Simulation summary

[r2SCAN+rVV10] monoclinic HgCP2 (space group P21/c): E_f = 0.62 eV per atom
[r2SCAN] monoclinic Au2Pd (space group C2/m): calculated energy gap = 0.00 eV
[CHGNet 0.3.0 (machine-learned potential)] DyV2O6 (space group P-31m): lowest optical phonon frequency at Γ (imaginary shown as negative) = -268.0 cm⁻¹
[PET-OMAD-S (machine-learned potential)] monoclinic Ga3Ca2Ge (space group Cm) (remark: without LO-TO splitting): highest-frequency Γ mode without LO–TO splitting = 206 cm⁻¹
[SCAN] orthorhombic Ga3AgSr2 (space group Pmm2): electronic DOS in a window of about ±0.2 eV centered on the Fermi energy = 0.547 states/eV per atom
[MACE-MPA-0 (machine-learned potential)] tetragonal AlNi6Zr (space group P4/mmm), -3% (110) biaxial strain: energy relative to the unstrained structure = 22.05 meV per atom, mean in-plane stress σ_∥ (positive = tensile) = -9.666 GPa
[SG4] calcium titanate-type magnesium aluminate: calculated direct gap E_g,dir = 5.043 eV
[PBEsol] orthorhombic In2PdBa (space group Cmcm): lowest optical phonon frequency at Γ (imaginary shown as negative) = 49.18 cm⁻¹
[LDA] cubic RuCaSrH6 (space group F-43m): E_f = -0.77 eV per atom
[MVS] TlSnCl3 (space group R-3): electron band mass = 1.12 m₀
[HSE06] D019 InNi3 (remark: doubtful; without LO-TO splitting): highest-frequency Γ mode without LO–TO splitting = 339 cm⁻¹
[MACE-MPA-0 (machine-learned potential)] trigonal Sn4Mg2Se5Te (space group P3m1): E_f = -0.63 eV per atom